Computed values

crystal  system  functional  remark  result
amorphous Si3N4 slab bearing 4.3 NH2 and 4.3 NH per square nanometer of surface  etch step (*N)2SiF2 + HF(g) → (*N)SiF3 + *NH (HF breaking the Si-N back bond, with a neighbouring group of the surface as the proton's relay; once the site has reacted with 1 HF), fourfold-coordinated Si, initially 1.59/1.61 Å from its F neighbors and 1.73/1.75 Å from its N neighbors, 1.73 Å bond dissociates, 1.16 nm² simulation cell  transition-state theory on r2SCAN+rVV10  this method missed its lab check on barriers; a proton is already shared or passed in the adsorbed state; its edge-sharing tetrahedra may be unusually reactive; one patch of a glass that a learned potential made; one site of one small amorphous model; the surface is metastable, as it has a lower form  log10 of the rate constant in s⁻¹ for reaction from the adsorbed state at 25 °C -19.2; log10 of the rate constant in s⁻¹ for reaction from the adsorbed state at 250 °C -5.5; log10 of the rate constant in s⁻¹ for reaction from the adsorbed state at 600 °C 1.8
α-cristobalite SiO2(101) with a single-silanol surface concentration of 4.9 × 10¹⁴ cm⁻²  reaction O-Y(C5H5)2* + H2O → O-Y(C5H5)(OH)* + CpH (co-reactant's ligand exchange; following O-H* + YCp3 → O-Y(C5H5)2* + CpH; the grafted Y is bonded to one O and one OH of the surface), computational cell spanning 1.63 nm^2  transition-state theory on RPBE//r2SCAN+rVV10  r2SCAN+rVV10 missed its lab check on barriers  log10 of the rate constant (s⁻¹) for reaction from the adsorbed state at 400 °C 5.2
otherwise clean GaN(10-10) surface  reaction B(C2H5)3(g) + NH2* → NH(B(C2H5)2)* + C2H6(g) (exchange with a surface group; the two bonds swap partners) at a surface Ga atom, neighbouring N capped by H, 1.32 nm² simulation cell  transition-state theory on HSE06-D3(BJ)//r2SCAN+rVV10  not checked against measurements  log10 of the rate constant in s⁻¹ from an intermediate at 700 °C 7.1; log10 of the rate constant in s⁻¹ from an intermediate at 900 °C 8.1; log10 of the rate constant in s⁻¹ from an intermediate at 1100 °C 8.9
otherwise H-covered Ge(110)  reaction GeCl3* + H* → GeCl2* + HCl(g) (elimination from an adsorbed fragment; the group's Cl leaves with the other site's H) at two bonded surface atoms (Ge-GeCl3 and Ge-H), 1.36 nm² cell  transition-state theory on RPBE//r2SCAN+rVV10  not checked against measurements  log10 of k in 1/s for the activated step at a temperature of 300 °C 0.3; log10 of k in 1/s for the activated step at a temperature of 400 °C 2.3; log10 of k in 1/s for the activated step at a temperature of 500 °C 3.7
dimer-reconstructed Si(100)-(2×1) surface with each dimer atom capped by one Cl  etch step (*Si)SiCl3 + Br(g) → *Si• + SiBrCl3(g) (Br• breaking the last Si-Si back bond; once the site has reacted with 2 Cl2), in-plane supercell area: 1.18 nm2  transition-state theory on HSE06-D3(BJ)//r2SCAN+rVV10  this method missed its lab check on barriers; a lower path may exist; includes the strain of a crowded layer; semilocal DFT tends to lower or remove radicals' barriers  log10 of the rate constant (s⁻¹) from the adsorbed state at 25 °C 0.3; log10 of the rate constant (s⁻¹) from the adsorbed state at 250 °C 5.6; log10 of the rate constant (s⁻¹) from the adsorbed state at 600 °C 8.4
hydroxyl-terminated α-Al2O3(0001), 15.3 bridging OH per nm²  reaction O-H* + Ga2Cl6 → O-Ga2Cl5* + HCl (first ligand exchange), 1.37 nm² simulation cell  transition-state theory on HSE06-D3(BJ)//r2SCAN+rVV10  r2SCAN+rVV10 missed its lab check on barriers; a barrierless path may exist; a higher saddle may lie on the way; the products lie above the transition state  log10 of the rate constant in s⁻¹ from the adsorbed state at 100 °C -1.5; log10 of the rate constant in s⁻¹ from the adsorbed state at 200 °C 1.6; log10 of the rate constant in s⁻¹ from the adsorbed state at 300 °C 3.7; log10 of the rate constant in s⁻¹ from the adsorbed state at 400 °C 5.1
otherwise hydrogen-terminated Ge(110) surface  reaction F* + H* → HF(g) (recombinative desorption) at two bonded surface atoms (Ge-F and Sn-H), 1.36 nm² simulation cell  transition-state theory on HSE06-D3(BJ)//r2SCAN+rVV10 with a CCSD(T) cluster correction  r2SCAN+rVV10 missed its lab check on barriers  log10 of k in 1/s for the activated step at a temperature of 300 °C -5.6; log10 of k in 1/s for the activated step at a temperature of 400 °C -2.8; log10 of k in 1/s for the activated step at a temperature of 500 °C -0.7
clean (-111) facet of monoclinic HfO2  reaction GaEt3 → GaEt2* + Et* (dissociative adsorption), 1.31 nm² simulation cell  transition-state theory on HSE06-D3(BJ)//r2SCAN+rVV10  r2SCAN+rVV10 missed its lab check on barriers; a lower path may exist  log10 of the rate constant in s⁻¹ from the adsorbed state at 100 °C 6.4; log10 of the rate constant in s⁻¹ from the adsorbed state at 200 °C 7.8; log10 of the rate constant in s⁻¹ from the adsorbed state at 300 °C 8.8; log10 of the rate constant in s⁻¹ from the adsorbed state at 400 °C 9.4